DFT results

r2SCAN+rVV10 predicts that Cs2AgCl2F2 (Cmce) has a F 2p orbital occupancy per atom of 5.7 and an occupied F 2p band center relative to the valence band maximum of -2.80 eV.